Task: estimate the PET-OMAD-S (machine-learned potential) result for rock-salt ZrC in Fm-3m ((001) plane strained biaxially by +1.5%).
Answer: E_strain 9.541 meV atom⁻¹ and average in-plane stress (tensile positive) 7.814 GPa

Q: What does DFT-LDA give for zinc-blende ZnO ((111) plane strained biaxially by +2%)?
A: The E_strain is 7.256 meV atom⁻¹ and the average in-plane stress (tensile positive) is 5.024 GPa.